Crystal & System & Theory & Result \\
\hline
scheelite strontium tungsten oxide & N_O, 6.25% N & LAK & total magnetization of the cell 1 Bohr magnetons; highest spin magnetic moment among all atomic sites 0.549 Bohr magnetons \\
sulvanite-type copper vanadium selenide & Te_Se, 1 in 16 & MACE-MPA-0 (machine-learned potential) & substitution energy 0.49 eV \\